PBEsol gives Ag3AuGa3 [Amm2] (remark: doubtful: the cell and its end members may not have kept one structure) an energy of mixing ΔE_mix (reference states: Ag4Ga3 and Au4Ga3, both in space group I4mm) of -21.14 meV atom⁻¹.